According to hybrid DFT (HSE06), a Hf atom (bonded to 5 O at 2.01 to 2.28 Å and 1 Hf at 3.26 Å; 2.1 Å from the defect's centre; 2.5 Å into the amorphous HfO2 from the interface) at an O vacancy (charge 0; 1.1 Å into the amorphous HfO2 from the interface) in a stack of amorphous HfO2 on an amorphous InGa3Zn2O8 substrate (remark: one small model of the interface) has a q_IAO(Hf) in the ground state of 1.22 e. According to hybrid DFT (HSE06), a Hf atom (bonded to 5 O at 2.03 to 2.46 Å and 1 N at 2.08 Å; bonded to the added N; 0.3 Å into the amorphous HfO2 from the interface) at an O vacancy with added N (charge -1; 0.9 Å into the amorphous InGaZn4O7 from the interface) in a stack of amorphous HfO2 on an amorphous InGaZn4O7 substrate (remark: one small model of the interface) has a q_IAO(Hf) in the ground state of 1.41 e.